Computed values

Crystal	Symmetry	Case	Theory	Result	measured
LiNiVO4 (lithium nickel vanadate)	P2/c	-	r2SCAN+U	compression modulus 137 GPa	-
VRu6Ir2	Cmcm	-	DFT (r2SCAN)	rms Fermi velocity 3.45 10⁵ m/s; plasma frequency along the a axis 4.22 eV; Drude plasma frequency for E ∥ b 4.07 eV; c-axis plasma frequency 4.00 eV	-
CsTlLa2Th2Ti2O12	P4mm	-	DFT (r2SCAN)	compression modulus 78 GPa	-
Cu5Sb4Te5	Imm2	-	DFT (r2SCAN)	formation enthalpy -0.05 eV/atom	-
TaS2 (tantalum disulfide)	Ama2	-	r2SCAN+rVV10	magnetic moment 0.00 μ_B/atom	-
Au3Ta7O19	P63/m	-	hybrid DFT (HSE06)	formation enthalpy -2.40 eV/atom	-
CdBe2Se3	Cmc21	Li on Be's site	the study of a defect (r2SCAN, against HSE06's band edges, with one trapped carrier's self-interaction removed)	ΔHf of the defect at EF = E_VBM + Eg/2 in its most favorable growth limit -0.19 eV	-
FeCo4Al	C2/m	(11-2) face	DFT (r2SCAN)	surface energy per unit area 2.37 J/m^2	-
As2Se3 (arsenic triselenide)	P21/c	-	HSE06+D3	calculated bandgap 1.69 eV	band gap 2.1 eV (crystalline)
KW3Si6	P4/nmm	no spin	r2SCAN+rVV10	formation enthalpy -0.05 eV/atom	-
ψ-Au3In2	-	-	DFT (r2SCAN)	calculated bandgap 0.00 eV	-
LaAlBr6	C2/c	-	DFT (r2SCAN)	mean atomic volume 43.3 Å^3/atom	-